First-principles data

When Cu₂GeSTeSe (space group P1, #1) is calculated with r2SCAN, the density is 5.490 g/cm³, the mean distance to the nearest neighbour is 2.355 Å, the mean distance from Se to its 4 nearest neighbours is 2.407 Å and the mean distance from Te to its 4 nearest neighbours is 2.558 Å.
When LuScCu₂O₂SeS (space group Imm2, #44) is calculated with r2SCAN, the density is 6.889 g/cm³, the mean distance to the nearest neighbour is 2.266 Å, the lattice constant a is 5.261 Å, the lattice constant b is 5.273 Å, the lattice constant c is 17.03 Å and the mean distance from Se to its 4 nearest neighbours is 2.489 Å.
We ran PBEsol on DyBiV₂O₈ (space group I4̄m2, #119) and found that its density is 6.073 g/cm³, its mean distance to the nearest neighbour is 1.816 Å, its lattice constant a is 7.209 Å, its lattice constant c is 6.328 Å, its mean distance from Dy to its 8 nearest neighbours is 2.374 Å and its mean distance from Bi to its 8 nearest neighbours is 2.420 Å.
We ran r2SCAN on In3AgGa4S8 (space group P4/m) and found that its density is 4.540 g/cm³, its mean distance to the nearest neighbour is 2.437 Å, its lattice constant a is 7.787 Å, its lattice constant c is 5.957 Å, its mean distance from In to its 6 nearest neighbours is 2.989 Å and its mean distance from Ag to its 6 nearest neighbours is 2.837 Å.